DFT results

ScNbNi<sub>2</sub>Sn<sub>2</sub> (R3m); r2SCAN; density 7.44 g/cm³; cohesive energy 4.90 eV/atom; states at Fermi level 0.372 per eV per atom
CuNiF4 (I41md); a study of an altermagnet's splitting in HSE06 (with r²SCAN's k-mesh correction); mean altermagnetic splitting in HSE06 0.031 eV
KSrRuO<sub>4</sub> (P4/nmm); r2SCAN; calculated band gap 0.67 eV
YAgOSe (P4/nmm); r2SCAN; volume 18.3 Å³ per atom
cubic perovskite RbVF<sub>3</sub>, double counting: following, kelvin: 600; PBEsol+DMFT at 600 K, paramagnetic; paramagnet's gap by DMFT 4.9 eV; paramagnet's largest lasting local moment along one axis by DMFT 3.0 μB; largest instantaneous local moment along one axis by DMFT 3.01 μB
BaAg2Te2 (I4/mmm); HSEsol; volume 28.2 Å³ per atom
Pb<sub>2</sub>ZrSnO<sub>6</sub> (R3m); HSE06 with spin-orbit coupling; calculated band gap 3.90 eV
Mn<sub>2</sub>PtAl<sub>2</sub> (C2/m); r²SCAN+rVV10; volume 14.0 Å³ per atom